Computed values

surface reaction MoOF₄(ads) + H(ads) → MoOF₃(ads) + HF(ads) on Mo(110) bearing 10.7 preadsorbed H per nm², surface cell area 1.12 nm² by r²SCAN+rVV10//rev-vdW-DF2 (remark: the same calculation in rev-vdW-DF2 missed its lab check on clean surfaces' barriers; the barrier may be too high, as the path starts above the reactants' lowest state; the clean surface's value is doubtful; the barrier may be too low, as DFT didn't follow the whole path) → change in apparent activation energy relative to the clean surface, both measured from the gas phase 0.97 eV